Simulation summary

When a surface Mo atom (bonded to 10 Mo, and to 2 C of the adsorbate; level with the adsorbate-free surface's top heavy atom; one of 2 alike) beside reacted C2H4 (split into C2H2 (on Mo) and 2 × H (on Mo)) on clean Mo(110) (adsorbed at an areal density of 0.89/nm²) is calculated with RPBE ΔSCF on r2SCAN+rVV10 geometries (remark: other products may be lower), the Mo 3d5/2 XPS peak position on a Fermi-referenced binding-energy scale calibrated with one measured line is 227.73 eV and the ΔBE(Mo 3d5/2) vs. the substrate peak is -0.17 eV.